Calculated properties

La2MnN4 [Pnma]; r²SCAN; plasma frequency: 1.12 eV; rms Fermi velocity: 1.62 ×10⁵ m/s; resistivity times mean free path: 67.0 ×10⁻¹⁶ Ω m²; lowest plasma frequency: 1.01 eV; highest plasma frequency: 1.24 eV; resistivity times mean free path along best axis: 56.4 ×10⁻¹⁶ Ω m²
RuPd3In4 [P4/mmm]; r²SCAN; unscreened plasma energy of free electrons: 5.59 eV; least unscreened plasma energy over polarisations: 4.58 eV; lowest plasmon: 11.73 eV; plasmonic quality −ε1/ε2 at 633 nm: 0.56; sunlight absorbed by an opaque piece: 39 %; daylight through a 10 nm film: 41 %
RbKMnF4 [I4mm]; r2SCAN+U shifted to the HSE06 gap; refractive index at long wavelengths: 1.45; electronic permittivity: 2.11; refractive index at 589 nm: 1.46; birefringence at long wavelengths: 0.001; birefringence at 589 nm: 0.002; Abbe number: 80
RaMnF4 [Cmc21]; r2SCAN+U; volume: 16.6 Å³/atom
Na3La2PuSe6 [C2/m]; r2SCAN+rVV10; magnetisation: 0.18 T
NpIr2Si2 [P4/nmm]; r²SCAN; calculated band gap with spin-orbit coupling: 0.00 eV
XeF2 [I4/mmm]; r2SCAN+SOC; valence spin splitting: 0.00 meV; valence spin splitting coefficient α: 0.00 eV Å; conduction spin splitting: 0.00 meV; conduction spin splitting coefficient α: 0.00 eV Å
K2NiRh3F12 [R-3m]; r2SCAN+U; electrons per atom (filled shells, F 2p): 5.6; band centre from the Fermi level (filled shells, F 2p): -6.18 eV
Ba2OSe [P4/nmm]; r2SCAN+SOC; r2SCAN gap with the coupling: 2.40 eV
Li2Pd(SO4)2 [P-1]; r²SCAN; formation energy: -1.60 eV/atom
RhHf3S6 [R-3]; r²SCAN; mean Bader basin volume (Rh): 15.6 Å³; mean Bader basin volume (Hf): 12.3 Å³; mean Bader basin volume (S): 24.0 Å³
Sr2Pt4GaAl3 [P-4m2]; r²SCAN; quadrupole coupling size (Ga): 3.74 MHz; highest NQR line (Ga): 1.87 MHz
Ca2MgGa4Al3 [P-4m2]; r²SCAN; interband ε2 (3 eV): 26; interband ε2 (5 eV): 5.1
PdCu4Al2 [I4/mmm]; r²SCAN; quadrupole coupling size (Al): 1.37 MHz; highest NQR line (Al): 0.409 MHz
NiAu2InO6 [C2/c]; r2SCAN+U; elastic constant (C46): 22.2 GPa
Cr2Ti3V(PO4)6 [P1]; r2SCAN+U; formation energy: -2.66 eV/atom